DFT results

1. cyclo-C(CHC)CCHCHCH adsorbed on Ru(0001): optB88-vdW//rev-vdW-DF2 (remark: the same calculation in rev-vdW-DF2 missed its lab check) ΔEf [CH4(g)/H2(g) reference] 7.00 eV